| Crystal | Space group | Case | Theory | Remark | Result |
|---|---|---|---|---|---|
| Y₂O₃ | R-3c | neutral H interstitial, 30-atom cell | HSE06@PBE | - | calculated energy separation between the highest filled and lowest empty states 2.607 eV; total spin moment per cell 1 Bohr magnetons; maximum local spin moment 0.169 Bohr magnetons |
| ordered Ge₀.₅Si₀.₅O₂ | Cmmm | N on the O site (next to 1 Ge and 2 Si), 1 in 16 | HSE06+D3(BJ) | - | calculated energy separation between the highest filled and lowest empty states 2.986 eV |
| In₂GaP₃ | P3m1 | neutral P-site vacancy (next to 1 Ga and 3 In), 24-atom cell | DFT (PBEsol) | - | calculated energy separation between the highest filled and lowest empty states 0.000 eV |
| YNbO₄ | P2/c | Mo on the Nb site, 1 in 4 | PBE0@PBE | - | calculated energy separation between the highest filled and lowest empty states 2.547 eV; total spin moment per cell 1 Bohr magnetons; maximum local spin moment 0.756 Bohr magnetons |
| P2-type NaCoO₂ | - | neutral Co-site vacancy, 32-atom cell | DFT (PBEsol) | - | calculated energy separation between the highest filled and lowest empty states 0.000 eV |
| ordered In₀.₄Al₀.₆Sb | Cm | Pb on the Al site (site 1 of 3), 1 in 9 | DFT (PBE) | - | calculated energy separation between the highest filled and lowest empty states 0.000 eV |
| rock salt PbSe | - | neutral Se-site vacancy, 32-atom cell | AM05 | doubtful: the moment doesn't fit the electron count, so bands are partly filled on this k-mesh | calculated energy separation between the highest filled and lowest empty states 0.000 eV |
| SnGeSSe | R3m | - | DFT (PBEsol) | - | calculated energy separation between the highest filled and lowest empty states 0.156 eV |
| rutile MgF2 | P42/mnm | O substituting for F, under -2.4% of biaxial strain in the (001) plane, 6.25% O | HSE06@PBE | - | calculated energy separation between the highest filled and lowest empty states 4.294 eV; total spin moment per cell 1 Bohr magnetons; maximum local spin moment 0.508 Bohr magnetons |
| Ga2PSb | R3m | S substituting for P (site 1 of 2), 12.5% S | DFT (PBE) | - | calculated energy separation between the highest filled and lowest empty states 0.000 eV |
| TaNb₃As₂Sb₂ | Pmm2 | W on the Nb site (next to 6 Sb), 8.33% W | DFT (PBEsol) | - | calculated energy separation between the highest filled and lowest empty states 0.000 eV |
| Hg₃Zn₂SeTe₄ | Cm | - | DFT (r2SCAN) | - | calculated energy separation between the highest filled and lowest empty states 0.000 eV |